Computed values

With r2SCAN+rVV10, we obtain for P-3m1 Ba3MgNb2O9(0001) on C2/c Ta2O5(100) a work of separation of 1.40 J/m², a shortest distance across of 1.89 Å and an interface dipole of -2.73 eV. With r2SCAN+rVV10, we obtain for a Sn(100) (I4$_{1}$/amd)/Cu$_{3}$VSe$_{4}$(110) (P-43m) junction (remark: this method failed a lab check: work of separation) a work of separation of 0.74 J/m². Calculations on an Al$_{x}$Ga$_{1-x}$As (x = 0.6875)/In$_{x}$Ga$_{1-x}$As (x = 0.0625) heterostructure grown on GaAs(001) with HSE06 + spin-orbit coupling yield an electron barrier from the first layer into the second of -0.343 eV, a hole barrier from the first layer into the second of -0.420 eV, a calculated first layer's gap of 1.954 eV and a calculated second layer's gap of 1.191 eV. Calculations on Mo$_{x}$W$_{1-x}$S$_{2}$ (x = 0.25)/In2Se3-oct bilayer with r2SCAN+rVV10 yield a binding energy of 15.72 meV/Å², a spacing of 3.411 Å and an interface dipole of -0.131 eV.